First-principles data

Crystal	Space group	Theory	Density [g/cm³]	Energy above competing phases [meV/atom]	Cohesive energy [eV/atom]
rubidium lithium manganese phosphide RbLiMn2P2	P-3m1	r2SCAN+rVV10	3.60	65	3.39
palladium chloride PdCl3	C2/c	r2SCAN+rVV10	4.01	-39	2.76